Simulation summary

[harmonic transition-state theory on RPBE//rev-vdW-DF2] decomposition of CH3CH(CH3)O* into CH3C(CH3)O* and H* over Si/Ti-terminated TiSi2(131) in the C54 phase (lattice constants ordered a < b < c): log10(kf/s⁻¹) at 200 °C = 1.3, log10(kf/s⁻¹) at 300 °C = 3.4, log10(kf/s⁻¹) at 400 °C = 4.8, common logarithm of the rate constant of the back reaction in s⁻¹ per site, at 300 °C and unit coverages = 10.1